hybrid DFT (HSE06) gives Ga on Al's site next to interstitial H in alpha-Al2O3 (R-3c) (charge 0, spin 1/2, about C3 symmetry, nucleus: O with 3 Al at 1.85 to 1.95 Å, 1 Ga at 1.93 Å and 1 H at 2.07 Å, 2.07 Å from the atom with the most spin, mean of 3 alike) (remark: this charge is never the stable one) a principal component of A(¹⁷O) with the smallest absolute value of -30.3 MHz, a ¹⁷O principal hyperfine coupling constant (middle by magnitude) of -30.3 MHz, a largest-magnitude principal value of the ¹⁷O hyperfine tensor of -64.5 MHz and a core spin-polarisation contribution to A_iso(¹⁷O) of 8.64 MHz.
hybrid DFT (HSE06) gives the (Si_Hf–Si_Hf) defect complex in monoclinic hafnium(IV) oxide (charge +1, spin 1/2, about C1 symmetry, nucleus: O with 3 Hf at 2.07 to 2.17 Å and 1 O at 2.13 Å, 2.13 Å from the atom with the most spin) a principal component of A(¹⁷O) with the smallest absolute value of -2.16 MHz, a ¹⁷O principal hyperfine coupling constant (middle by magnitude) of -2.69 MHz, a largest-magnitude principal value of the ¹⁷O hyperfine tensor of -221 MHz and a core spin-polarisation contribution to A_iso(¹⁷O) of 62.4 MHz.
hybrid DFT (HSE06) predicts that Si on Hf's site next to interstitial O in HfZrO4 (Pc) (polar orthorhombic phase, Hf and Zr in alternate (001) planes, charge +1, spin 1/2, about C1 symmetry, nucleus: O with 1 O at 1.31 Å, 1 Hf at 2.28 Å and 1 Zr at 2.31 Å, 1.31 Å from the atom with the most spin) (remark: this charge is never the stable one) has a principal component of A(¹⁷O) with the smallest absolute value of 29.0 MHz, a ¹⁷O principal hyperfine coupling constant (middle by magnitude) of 33.1 MHz, a largest-magnitude principal value of the ¹⁷O hyperfine tensor of -142 MHz and a core spin-polarisation contribution to A_iso(¹⁷O) of 45.6 MHz.